First-principles data

Calculations on a W substitutional on Hf (W$_{\mathrm{Hf}}$) in monoclinic HfO$_2$ (q = 0, S = 1, approximate C1 symmetry) with r2SCAN on HSE06 geometries yield a net spin on all the Hf atoms of 0.08 electrons, a net spin on all the O atoms of 0.45 electrons and a net spin on all the W atoms of 1.47 electrons.